First-principles data

When an extra Ni atom in hydrogenated amorphous carbon (a-C:H) with 36% H (charge 0, mean over cells' lowest sites) is calculated with r2SCAN+rVV10 on r2SCAN geometries (remark: not checked against measurements; the glass is a bond-switching model), the solution energy relative to bulk Ni is 0.95 eV and the E_sol vs. isolated Ni atom is -3.90 eV.
When aluminum-site cadmium in platinum dialuminide (PtAl2) (No. 225) is calculated with PBEsol on r2SCAN geometries (remark: not checked against measurements), the heat of solution of cadmium (references: bulk Cd and bulk Al) is 1.26 eV.
When amorphous La2O3 with one added Ag atom (net charge -1, Fermi energy at midgap, cell average over ground-state sites) is calculated with HSE06 on r2SCAN geometries (remark: not checked against measurements; a learned potential made the glass; the glass settled further in some cells), the E_sol vs. isolated Ag atom is -0.53 eV.
We ran DFT-r2SCAN on nitrogen-site palladium in Ta4N3 (No. 139) (rocksalt superstructure with ordered vacancies, minimum over the inequivalent sites) (remark: not checked against measurements; the ideal crystal is unstable in this method) and found that its solution energy of Pd relative to bulk Pd and N2 is 6.94 eV.
We ran PBE0-D3(BJ) on r2SCAN+rVV10 geometries on one H2O molecule in SnO2 in non-crystalline form (deepest energy well in a single cell, centered 1.91 Å from the closest atom of the undisturbed matrix, with a closest contact of 1.34 Å between H and O) (remark: not checked against measurements; a learned potential made the glass; for the intact gas, which may also react with the glass) and found that its incorporation energy relative to the isolated gas species (negative if bound) is -0.79 eV.
When nickel-site rhenium in trinickel silicide (Ni3Si) (No. 221) (rich limits from the elemental reference phases or the onset of spontaneous vacancy formation, neglecting secondary compound phases) is calculated with PBEsol on r2SCAN geometries (remark: not checked against measurements), the dissolution energy of Re from bulk Re (Ni-rich) is 1.71 eV and the dissolution energy of Re from bulk Re (Si-rich) is 1.00 eV.
We ran r2SCAN+rVV10 on r2SCAN geometries on amorphous HfSiO4 with one added Ti atom (defect charge 0, energetically preferred site of each cell, arithmetic mean over cells) (remark: not checked against measurements; a learned potential made the glass) and found that its solution energy relative to bulk Ti is 0.47 eV and its E_sol vs. isolated Ti atom is -4.40 eV.
We ran PBEsol on r2SCAN geometries on an extra Au atom in amorphous W39Si23N38 (relaxed from the largest voids, mean over sites) (remark: not checked against measurements; a learned potential made the glass; the glass settled further at some sites) and found that its solution energy relative to bulk Au is 0.30 eV.
We ran PBEsol on rescaled r2SCAN geometries on the V_Ti–I complex in titanium disilicide (TiSi2) (No. 70) (I with 4 Ti and 10 Si neighbors, one Si leaving its site to form the antisite Si_Ti, incl. vacancy formation, μ_I from I2(g), μ_Ti from pure Ti) (remark: not checked against measurements) and found that its heat of solution without zero-point correction is 5.82 eV and its E_sol incl. r2SCAN ZPE is 5.84 eV.
When zirconium-site yttrium in zirconium boride (ZrB2) (No. 191) (rich limits from the elemental reference phases or the onset of spontaneous vacancy formation, neglecting secondary compound phases) is calculated with RPBE on r2SCAN geometries (remark: not checked against measurements; may not be converged with the cell's size), the dissolution energy of Y from bulk Y (Zr-rich) is 1.22 eV and the dissolution energy of Y from bulk Y (B-rich) is -1.77 eV.
When bismuth at a substitutional site in aluminium (Al) (No. 225) is calculated with RPBE on r2SCAN geometries (remark: not checked against measurements), the solution energy of Bi relative to bulk Bi is 1.83 eV.
We ran r2SCAN on r2SCAN+rVV10 geometries on one N2 molecule in Hf2Si2O5N2 in non-crystalline form (deepest energy well in a single cell, centered 3.06 Å from the closest atom of the undisturbed matrix, with a closest contact of 2.63 Å between N and Hf) (remark: not checked against measurements; a learned potential made the glass) and found that its incorporation energy relative to the isolated gas species (negative if bound) is -0.25 eV.
We ran RPBE on r2SCAN geometries on silicon-site potassium in tantalum disilicide (TaSi2) (No. 180) (remark: not checked against measurements) and found that its heat of solution of potassium (references: bulk K and bulk Si) is 6.68 eV.
We ran RPBE on rescaled r2SCAN geometries on the I–vacancy complex in palladium (Pd) (No. 225) (relative to the vacancy-free host, I adjacent to 12 Pd, HI as I source and H2 as by-product) (remark: not checked against measurements; run without spin, though r2SCAN would give the crystal moments) and found that its heat of solution without zero-point correction is 0.86 eV and its E_sol incl. r2SCAN ZPE is 0.87 eV.
When boron-site beryllium in titanium diboride (TiB2) (No. 191) is calculated with PBEsol on r2SCAN geometries (remark: not checked against measurements; may not be converged with the cell's size), the heat of solution of beryllium (references: bulk Be and bulk B) is 1.40 eV.
When nitrogen-site bismuth in tantalum(III) nitride (TaN) (No. 189) is calculated with RPBE on r2SCAN geometries (remark: not checked against measurements; may not be converged with the cell's size), the solution energy of Bi relative to bulk Bi and N2 is 12.09 eV.